First-principles data

crystal	case	method	remark	isotropic ⁶⁹Ga hyperfine coupling a [MHz]	axial ⁶⁹Ga hyperfine coupling b (A∥ = a + 2b) [MHz]
wurtzite GaN	vacancy-In pair (v_Ga–In_Ga), charge 0, spin 3/2, about Cs symmetry, nucleus: Ga with 4 N at 1.93 to 1.94 Å, 1.94 Å from the atom with the most spin	r2SCAN on HSE06 geometries	the isotropic part lacks core polarization; in a test radical the isotropic part was over 25% off the all-electron value	-33.3	1.03